Simulation summary

We ran HSE06 hybrid DFT on La2Ni4GaSb3 [P-4m2] and found that its theoretical bandgap is 0.00 eV.